Simulation summary

1. Ru$_{7}$B$_{3}$(30$\bar{3}$1) slab (space group P6$_{3}$mc, #186): r2SCAN meta-GGA surface energy 2.85 J/m2
2. Ni$_{2}$Ga$_{2}$Ge(11$\bar{2}$0) slab (space group P$\bar{3}$m1, #164), no spin: DFT (PBEsol) surface energy 1.11 J/m2
3. SrPb$_{3}$S$_{4}$(01$\bar{1}$8) slab (space group R$\bar{3}$m, #166): r2SCAN+rVV10 surface energy 0.38 J/m2
4. ZnBeSi$_{2}$N$_{4}$(102) slab (space group I$\bar{4}$, #82): r2SCAN+rVV10 surface energy 2.75 J/m2
5. AgHg$_{2}$GaTe$_{4}$(102) slab (space group I$\bar{4}$2m, #121): r2SCAN+rVV10 surface energy 0.34 J/m2
6. chrysoberyl-type BeCr$_{2}$O$_{4}$(101) slab: r2SCAN+U surface energy 2.13 J/m2
7. ThFe2Co3 (space group Cmmm), (130) surface: r2SCAN meta-GGA surface energy 1.87 J/m2
8. In$_{2}$S(10$\bar{1}$1) slab (space group R$\bar{3}$m, #166): r2SCAN+rVV10 surface energy 0.35 J/m2
9. BaAg$_{2}$SiS$_{4}$(100) slab (space group I$\bar{4}$2m, #121): r2SCAN meta-GGA surface energy 0.38 J/m2
10. Sc$_{2}$Ni$_{2}$Sn(201) slab (space group P4/mbm, #127), no spin: r2SCAN meta-GGA surface energy 1.34 J/m2
11. Na2PtSe2 (space group Cmc21), (010) surface: r2SCAN+rVV10 surface energy 0.63 J/m2
12. Cu8Ag (space group I4/mmm), (411) surface: r2SCAN meta-GGA surface energy 1.57 J/m2
13. Ag$_{2}$PbHgSe$_{3}$S(110) slab (space group Cm, #8): r2SCAN+rVV10 surface energy 0.37 J/m2
14. Ag$_{16}$Sn$_{7}$TaTe$_{8}$S$_{16}$(100) slab (space group P1, #1): r2SCAN+rVV10 surface energy 0.40 J/m2
15. Zr$_{4}$Zn$_{2}$S(20$\bar{3}$) slab (space group C2/m, #12): r2SCAN meta-GGA surface energy 1.51 J/m2
16. Li$_{2}$Sn$_{2}$Se$_{3}$(40$\bar{1}$) slab (space group C2/m, #12): r2SCAN+rVV10 surface energy 0.39 J/m2
17. AgIn(100) slab (space group Pnma, #62): RPBE surface energy 0.31 J/m2
18. La$_{2}$Cu$_{2}$Ag(210) slab (space group P4/mbm, #127): r2SCAN meta-GGA (remark: perhaps lowered by a distortion) surface energy 0.89 J/m2
19. PrZnAl(11$\bar{2}$) slab (space group C2/m, #12): r2SCAN meta-GGA surface energy 1.06 J/m2
20. Ta$_{5}$Si$_{3}$N(21$\bar{3}$1) slab (space group P6$_{3}$/mcm, #193): r2SCAN meta-GGA surface energy 2.35 J/m2
21. LaIn$_{3}$I$_{6}$(111) slab (space group P2$_{1}$/c, #14): r2SCAN+rVV10 surface energy 0.20 J/m2
22. MgGaAlO$_{4}$(210) slab (space group P4$_{1}$22, #91): r2SCAN meta-GGA surface energy 1.85 J/m2
23. Au2TiAl (space group Fm-3m), (110) surface: DFT (PBEsol) surface energy 1.45 J/m2
24. Lu5Si3C (space group P63/mcm), (0001) surface: r2SCAN meta-GGA surface energy 1.29 J/m2